Calculations on monoclinic VMoO$_2$(010) surface (No. 7) with r2SCAN+U yield an energy change upon H$_2$O adsorption on a metal or metalloid ion of -1.02 eV, an energy change upon NH$_3$ adsorption on a metal or metalloid ion of -1.13 eV and a relative energy of adsorption ΔE$_{ad}$(H$_2$O) − ΔE$_{ad}$(NH$_3$) at a surface metal or metalloid ion of 0.11 eV.
Calculations on orthorhombic Li$_2$SiTeSe$_2$ (No. 36) with derived from HSE06, and from the study of doping limits (r2SCAN+rVV10, against HSE06's band edges) yield a Fermi energy range ΔE$_F$ between the two doping limits of 1.53 eV.
Calculations on InVTe2O8 (P21/c) with r2SCAN+rVV10 yield a heat of formation of -1.74 eV atom⁻¹.
Calculations on rhombohedral CdInO$_2$ (No. 166) with r2SCAN yield a net magnetic moment μ of 0.00 μB/atom.
Calculations on hexagonal Nb$_5$N$_6$(11$\bar{2}$3) surface (No. 193) with r2SCAN yield a WF of 3.77 eV.
Calculations on cubic ZrRuTe (No. 216) (start: r²SCAN) with G₀W₀@r2SCAN yield a lowest direct E$_g$^QP (G0W0 from r2SCAN) of 1.57 eV and a difference between the direct and fundamental band gaps (G0W0 from r2SCAN) of 0.18 eV.
Calculations on orthorhombic VNiB (No. 62) with r2SCAN, for its lowest face yield a surface energy of 3.03 J/m2 and a Φ of 4.87 eV.
Calculations on tetragonal LiTlSe$_2$ (No. 122) with r2SCAN yield a bulk modulus of 31 GPa.
With r2SCAN, we obtain for orthorhombic Ba$_2$In$_2$O$_5$(310) surface (No. 46) (remark: may be polar) a surface energy γ of 1.08 J/m2.
Calculations on rhombohedral Cs$_2$Pt$_3$ (No. 166) with r2SCAN yield a heat of formation of -0.09 eV atom⁻¹.
With r2SCAN, we obtain for monoclinic LiSr$_2$Mg$_2$AlN$_4$ (No. 14) a bulk modulus of 96 GPa.
Calculations on hexagonal Mo$_3$Ge$_2$N$_2$ (No. 187) with r2SCAN yield a heat of formation of -0.18 eV atom⁻¹.
With the study of doping limits (r2SCAN+rVV10, against HSE06's band edges), we obtain for rhombohedral InGa$_6$Se$_{10}$ (No. 155) an E$_C$ − E$_F$ at the n-type doping limit of 0.49 eV.
Calculations on MnIr3PtGa3 (I41/amd) with r2SCAN yield a density of 15.26 g/cc, an energy above the convex hull of competing phases of 38 meV atom⁻¹, an atomisation energy per atom of 5.36 eV atom⁻¹ and a DOS(E$_F$) of 0.25 per eV per atom.
Calculations on monoclinic Bi$_5$Cu$_6$Au(P$_2$Se$_6$)$_6$ (No. 5) with r2SCAN+D4 yield a heat of formation of -0.19 eV atom⁻¹.
With r2SCAN+rVV10, we obtain for tetragonal Pd$_8$BiS(001) surface (No. 139) a WF of 5.25 eV.